[optB88-vdW] CuGaAl in P4/nmm, (100) surface, 16.3 Å film (remark: doubtful: it includes the strain energy of another functional's geometry): E_surf = 1.12 J m-2